Zr10PdPt [C2/m] by PBEsol => DOS within ~0.4 eV of E<sub>F</sub> 1.177 states/eV per atom
TiCrNi<sub>6</sub> [Pmm2] by r2SCAN => DOS within ~0.4 eV of E<sub>F</sub> 1.004 states/eV per atom, highest spin magnetic moment among all atomic sites 2.482 μB
CoNiZrSi<sub>2</sub> [F222], at the lattice parameters of CoPdZrSi<sub>2</sub> by HSE06 => DOS within ~0.4 eV of E<sub>F</sub> 0.289 states/eV per atom, degree of spin polarisation around E<sub>F</sub> -1.95 %, highest spin magnetic moment among all atomic sites 1.585 μB
ZnTi<sub>2</sub>O<sub>4</sub> [Cmcm] by r2SCAN (remark: doubtful: the average over energy may be far from the value at the Fermi level itself, and can even change the other way) => DOS within ~0.4 eV of E<sub>F</sub> 0.409 states/eV per atom
Pt<sub>6</sub>FeCo<sub>5</sub> [Immm] by PBEsol => DOS within ~0.4 eV of E<sub>F</sub> 1.494 states/eV per atom, degree of spin polarisation around E<sub>F</sub> -56.19 %, highest spin magnetic moment among all atomic sites 2.998 μB
BaZn<sub>2</sub> [Imma] by r2SCAN => DOS within ~0.4 eV of E<sub>F</sub> 0.638 states/eV per atom, isotropic shear modulus μ (Hill approximation) 9.04 GPa, E<sub>VRH</sub> 24.75 GPa, Voigt-Reuss-Hill Poisson ratio ν<sub>VRH</sub> 0.368, longitudinal sound velocity v<sub>l</sub> (polycrystalline) 2.744 km s⁻¹, S-wave velocity of the polycrystalline material 1.252 km s⁻¹
Mn5FePt2Ni8 [P-1], -3% biaxial strain in the (001) plane by PBEsol (remark: doubtful) => DOS within ~0.4 eV of E<sub>F</sub> 1.178 states/eV per atom, degree of spin polarisation around E<sub>F</sub> 10.74 %, highest spin magnetic moment among all atomic sites 2.775 μB, strain energy -16.32 meV/atom, ⟨σ<sub>∥</sub>⟩ (tension positive) -10.06 GPa
BaSrCaFeSe6 [P42/mmc] by r2SCAN => DOS within ~0.4 eV of E<sub>F</sub> 0.678 states/eV per atom, degree of spin polarisation around E<sub>F</sub> -35.26 %, highest spin magnetic moment among all atomic sites 2.452 μB
YSn<sub>3</sub> [P4/mmm], at the lattice parameters of NpSn<sub>3</sub> by PBEsol => DOS within ~0.4 eV of E<sub>F</sub> 0.477 states/eV per atom, highest zone-center phonon frequency of the computed cell 169.5 cm^-1
IrNi<sub>3</sub>Au<sub>6</sub>Al<sub>2</sub> [P3m1] by AM05 => DOS within ~0.4 eV of E<sub>F</sub> 0.678 states/eV per atom
TiWNi<sub>2</sub>Si<sub>2</sub> [P2<sub>1</sub>/m], pressurized to 2.5 GPa by r2SCAN => DOS within ~0.4 eV of E<sub>F</sub> 0.582 states/eV per atom
La<sub>5</sub>Pb<sub>2</sub>O<sub>12</sub> [C2/m] by HSE06 => DOS within ~0.4 eV of E<sub>F</sub> 0.677 states/eV per atom